HfZrO2Se2 [Pmm2], at 10 GPa / GW (G₀W₀@PBE) / calculated smallest direct gap: 1.651 eV
HfZr<sub>2</sub>C<sub>2</sub> [P3m1, #156] / PET-OMat-S (machine-learned potential) / formation energy: -0.77 eV atom⁻¹
CuNiO<sub>2</sub> [Pmmm, #47], uniaxial strain ∥ [010]: -0.5% / DFT (r2SCAN) / maximum first-shell bond length around nickel: 1.880 Å / mean transverse strain ε<sub>trans</sub>: 0.114 %
TiRu<sub>2</sub>Al<sub>5</sub> [Pmmm, #47] / PBEsol+DMFT / maximum long-time d-shell magnetic moment in the paramagnetic phase: 0.098 Bohr magnetons / largest equal-time local magnetic moment of any d shell: 1.594 Bohr magnetons / mass enhancement m*/m: 1.091
Al<sub>3</sub>BNP<sub>3</sub> [Cm, #8], +2% biaxial strain parallel to (010) / DFT-PBEsol / mean atomic volume: 16.0 Å3/atom
GaAlN2 [Cm], +1.5% biaxial strain in the (100) plane / DFT (r2SCAN) / mean atomic volume: 11.2 Å3/atom
Nb<sub>2</sub>Ni<sub>2</sub>In [P4/mbm, #127] / BEEF-vdW / formation energy: -0.12 eV atom⁻¹
PdNiCuIn [Pmmm] / DFT (LDA) / bulk elastic modulus: 181 GPa